Simulation summary

Formula; Space group; Functional; Result
rhombohedral ScBaF6; R-3m, No. 166; HSE06; magnitude of the largest F magnetic moment within atomic spheres 0.17 Bohr magnetons
orthorhombic Zn5Cu6Hf; Cmmm, No. 65; r2SCAN; "width of the photon-energy range with hyperbolic dispersion 0.00 eV; average interband ε₂ between 800 and 2500 nm 44"